DFT results

1. MgTe(10-10) (P63mc) with an Ag(111) (Fm-3m) overlayer: r²SCAN+rVV10 shortest distance across 2.68 Å, interface dipole -0.207 eV
2. Bi2Ir2O7(100) (Fd-3m) with a TiSi2(010) (Cmcm) overlayer, lattice match 4: r²SCAN+rVV10 work of separation 3.40 J/m², shortest distance across 1.76 Å, contact potential -0.892 eV
3. R-3m NaErS2(10-14) on Fd-3m Si(100), fit 4: r²SCAN+rVV10 shortest distance across 2.30 Å, interface dipole -1.58 eV
4. SrAu2Al2 (space group No. 139): r2SCAN formation energy -0.70 eV/atom
5. MgAl2Se4(0001) (R-3m) with a TiTe2(0001) (P-3m1) overlayer: r²SCAN+rVV10 (remark: this method failed a lab check: work of separation) work of separation 0.275 J/m²
6. Fddd TiSi2(001) on P-3m1 La2O2Se(0001): r²SCAN+rVV10 shortest distance across 1.73 Å, interface dipole 1.43 eV
7. TiC(100) (Fm-3m) with a HoAs(100) (Fm-3m) overlayer: r²SCAN+rVV10 work of separation 1.09 J/m², shortest distance across 2.02 Å, contact potential -0.493 eV
8. YSb(100) (Fm-3m) with a Sb(0001) (R-3m) overlayer: r²SCAN+rVV10 work of separation 0.490 J/m², shortest distance across 3.25 Å, contact potential 0.167 eV